Computed values

| formula | symmetry | system | method | remark | result |
|---|---|---|---|---|---|
| BeSnAsP | #9 | - | r2SCANh | without LO-TO splitting | top optical phonon 564 cm⁻¹ |
| Ti₁₁O₁₄ | #12 | - | r2SCAN meta-GGA | - | density 4.98 g/cm³; energy above competing phases 62 meV/atom; cohesive energy 6.61 eV/atom; states at Fermi level 0.34 per eV per atom |
| LiHfSe₂ | #164 | - | r2SCAN+rVV10 | - | spin polarisation of the current, negative for the minority spin 0.00 %; root-mean-square Fermi velocity 6.36 10⁵ m/s; lowest plasma frequency of any direction 1.86 eV; resistivity times mean free path 17.3 10⁻¹⁶ Ω m²; resistivity times mean free path, along the best axis 12.3 10⁻¹⁶ Ω m²; resistivity times mean free path, along the worst axis 89.8 10⁻¹⁶ Ω m² |
| Nb₂Si | #140 | - | isotropic Eliashberg theory in r2SCAN | - | superconducting temperature by isotropic Eliashberg theory 0.3 K |
| BaSr4Ti5O15 | P4/mmm | - | HSE06 hybrid DFT | - | net moment 0.00 μB per atom |
| Ag₂S (silver(I) sulfide) | #63 | - | HSE06 hybrid DFT | - | net moment 0.00 μB per atom |
| Co(VO)₂(PO₄)₂ | #14 | - | r2SCAN+U | without LO-TO splitting | top optical phonon 1144 cm⁻¹ |
| Sr₃AlSb₃ | #64 | - | r2SCAN+rVV10 | - | net moment 0.00 μB per atom |
| TiGeO3 | R-3 | - | AMSET without the carriers' screening of phonons (r2SCAN's bands fitted to HSE06's, with spin-orbit coupling) | - | mobility of holes at 900 K by AMSET 8 cm²/(V s); peak power factor with holes at 900 K by AMSET 3.0 μW/(cm K²); Seebeck coefficient with 10¹⁹ holes per cm³ at 900 K by AMSET 335 μV/K; peak figure of merit with holes at 900 K for an assumed lattice 0.22; mobility of holes at 900 K by AMSET along the second-best axis 10 cm²/(V s); rate at which polar phonons scatter holes in the pure crystal at 900 K 325.7 per ps |
| TbTiO₃F | #12 | - | r2SCAN meta-GGA | - | energy of formation -3.76 eV per atom |
| Ba2In3Bi4 | Cmce | - | r2SCAN+rVV10 | - | energy of formation -0.56 eV per atom |
| Ti₂Nb₅ | #12 | spin-orbit: if heavy | phonons alone in r2SCAN, at 300 K | - | phonon-limited resistivity at 300 K in r2SCAN, with any correction for spin-orbit coupling 63.69 μΩ cm; mean free path of electrons at 300 K in r2SCAN, with any correction for spin-orbit coupling 1.2 nm |
| BaTi₂O₅ (BT2) | #5 | gap: HSE06, wavelength: 589, thickness: 500 | r2SCAN+rVV10 with independent particles and HSE06's gap, where absorption reaches 1 per μm | by direct transitions alone, 0.76 eV above the indirect gap | photon energy at which absorption reaches 1 per μm 4.41 eV |
| TiP-type HfAs | P63/mmc | - | rev-vdW-DF2 | - | energy of formation -1.03 eV per atom |
| Bi₂FeO₆ | #15 | temperature: 300 | Boltzmann equation in r2SCAN | - | mean width of the phonons, as a share of their frequency, in r2SCAN at 300 K 9.2 % |
| Cd₄TeS₃ | #121 | - | r2SCAN+rVV10 | - | energy of formation -0.70 eV per atom |